Formula, Symmetry, System, Theory, Remark, Mean atomic volume [Å³ per atom]
SnGaZn4Sr2Ge2, "Amm2, no. 38", -, vdW-DF-C09, -, 21
HfSn2SiO8, "Cmmm, no. 65", -, r2SCAN, -, 11
InAuSb2, P-4m2, -, PET-OMat-S (machine-learned potential), doubtful: it relaxed to a cell whose proportions differ from the given one's by over 8%, 33
Be6S5O, "P31m, no. 157", -0.8% (0001) biaxial strain, r2SCAN+D3(BJ), -, 13